crystal  space group  case  functional  surface energy [J/m^2]
C14 Laves phase ScTc$_{2}$  -  (0001) surface  r²SCAN  2.3
Pt$_{6}$Si$_{5}$  P2$_{1}$/m, #11  (115) surface  r²SCAN  1.6
PrMnCoSi2  I-4m2  (104) surface  r²SCAN  1.5
hexagonal CdTe  P6$_{3}$mc, #186  (10-10) surface  r2SCAN+rVV10  0.3
BaSbO$_{3}$  Fm-3m, #225  (111) surface  r²SCAN  0.3
Rh$_{7}$In  Fm-3m, #225  (110) surface  r²SCAN  2.2
Cr3GeN  P-421m  (110) surface  r²SCAN  1.4
ordered ZnGeAs$_{0.5}$P$_{1.5}$  C2, #5  (20-1) surface  r²SCAN  0.9
Fe$_{4}$Ni$_{5}$Zn  Pmmm, #47  (001) surface  r²SCAN  2.0
Hg$_{2}$CdSe$_{2}$S  Cmc2$_{1}$, #36  (110) surface  r2SCAN+rVV10  0.3
CuAl2-type FeSn$_{2}$  -  (110) surface  r²SCAN  0.8
Li$_{3}$RhAl$_{4}$  I4/mmm, #139  (102) surface  r²SCAN  1.2
CdSb$_{2}$O$_{6}$  P-31m, #162  (0001) surface  r²SCAN  0.7
Sc3Ag4Al4  Immm  (100) surface  r²SCAN  1.3
orthorhombic Ni$_{3}$Sb  -  (001) surface, NM calculation  PBEsol  1.3
Fe$_{2}$MnGa  Immm, #71  (110) surface  r²SCAN  1.9
Sc$_{4}$PdZn$_{3}$  Im-3m, #229  (110) surface  r²SCAN  1.4
Pr$_{2}$Mo$_{4}$O$_{15}$  P-1, #2  (101) surface  r²SCAN  0.4
ZrMn$_{6}$GaGe$_{5}$  P-6m2, #187  (10-11) surface  r²SCAN  1.5
Ag2ZrTeO6  R-3  (11-23) surface  r²SCAN  1.1
L12 Ni$_{3}$Ga  -  (110) surface  r²SCAN  2.2
Rb2LiRuH6  P-3m1  (10-10) surface  r²SCAN  0.2
IrO$_{2}$  P4$_{2}$/mnm, #136  (110) surface  r²SCAN  1.8
CeNi$_{6}$Zn$_{6}$  Immm, #71  (001) surface, NM calculation  r²SCAN  1.6